Computed values

r²SCAN gives tetragonal Co3 Fe1 Ti4 (space group P4/mmm, No. 123) a density of states within about 0.4 eV of the Fermi level of 0.581 states/eV per atom, a spin polarisation near the Fermi level of 61.36 % and a largest spin moment on one atom of 1.300 μB.

LDA gives K7CuO4 (space group Imm2) (on the lattice of K7NaO4) a density of states within about 0.4 eV of the Fermi level of 0.415 states/eV per atom.

r²SCAN predicts that Mg2Si (space group Pnma) (at 8 GPa) has a density of states within about 0.4 eV of the Fermi level of 0.150 states/eV per atom.

PBEsol predicts that orthorhombic Bi2 Fe1 Pd1 Sr1 (space group F222, No. 22) has a density of states within about 0.4 eV of the Fermi level of 0.658 states/eV per atom and a largest spin moment on one atom of 2.479 μB.

r2SCAN+rVV10 predicts that orthorhombic Bi1 C2 Pb3 Y8 (space group Amm2, No. 38) (ε$_{biax}$ = +1.6% in the (001) plane) has a density of states within about 0.4 eV of the Fermi level of 0.422 states/eV per atom.

mBEEF predicts that orthorhombic Ge4 Hf1 V6 Zr1 (space group Amm2, No. 38) (ε$_{biax}$ = +2.4% in the (001) plane) (remark: doubtful: the average over energy may be far from the value at the Fermi level itself, and can even change the other way) has a density of states within about 0.4 eV of the Fermi level of 0.534 states/eV per atom.

r²SCAN predicts that trigonal C3 Nb1 Ta3 W2 (space group P3m1, No. 156) (ordering with P3m1 symmetry, 12% of pairs unlike) has a density of states within about 0.4 eV of the Fermi level of 0.329 states/eV per atom and an energy relative to the P3m1 order with 0% unlike pairs of -7.630 meV/atom.

BEEF-vdW gives rhombohedral Ge5 Mn12 (space group R32, No. 155) (remark: doubtful) a density of states within about 0.4 eV of the Fermi level of 0.945 states/eV per atom, a spin polarisation near the Fermi level of -0.53 % and a largest spin moment on one atom of 2.073 μB.

rev-vdW-DF2 predicts that tetragonal Fe1 Lu1 N1 O1 (space group P4/mmm, No. 123) (collinear uudd ordering) has a density of states within about 0.4 eV of the Fermi level of 0.626 states/eV per atom, a largest spin moment on one atom of 3.329 μB and an energy relative to the parallel start of -23.57 meV per Fe atom.

AM05 gives CaPdGa (space group P21/c) a density of states within about 0.4 eV of the Fermi level of 0.406 states/eV per atom.

rVV10 predicts that hexagonal Ge4 Ni6 Si1 Sn1 (space group P6/mmm, No. 191) (remark: doubtful) has a density of states within about 0.4 eV of the Fermi level of 0.576 states/eV per atom.

LDA gives hexagonal Mo3 Nb1 Se8 (space group P$\bar{6}$m2, No. 187) a density of states within about 0.4 eV of the Fermi level of 0.236 states/eV per atom.

PBEsol gives triclinic ordered CrSb$_{0.25}$P$_{1.75}$ (space group P1, No. 1) (under 5 GPa) a density of states within about 0.4 eV of the Fermi level of 0.414 states/eV per atom.

r2SCAN+rVV10 predicts that trigonal Nb1 S8 Se2 Sn4 (space group P3m1, No. 156) (+3% [11$\bar{2}$0]/[0001] shear strain) has a density of states within about 0.4 eV of the Fermi level of 0.154 states/eV per atom, an energy relative to the unstrained cell of 0.671 meV/atom and a shear stress of 0.309 GPa.

PBEsol predicts that trigonal Co6 Ge2 Sc3 U1 (space group P3m1, No. 156) (+3% equibiaxial strain in (0001), other strain components zero) has a density of states within about 0.4 eV of the Fermi level of 1.127 states/eV per atom, an energy relative to the unstrained cell of 26.51 meV/atom and a mean in-plane stress, positive in tension of 9.501 GPa.

optB88-vdW predicts that NbNi6Ge6 (space group P6/mmm) has a density of states within about 0.4 eV of the Fermi level of 0.669 states/eV per atom.